Simulation summary

rhombohedral Au₉In₃Bi₂Sb (No. 146); r2SCAN (remark: doubtful: the cell and its end members may not have kept one structure); E_mix (ref. Au₃InBi and Au₃InSb, both P3m1) -1.297 meV/atom